[r²SCAN] TiS₂ (titanium(IV) sulfide) (I4/m): electron mass (in the ab plane) = 4.7 m_e, electron mass (along c) = 0.30 m_e; vs lab value: TiS2 (C6, P-3m1): electron mass 1.5 m_e (single crystal, 9e+20 carriers per cm³, 298 K, n-type, Ti-rich)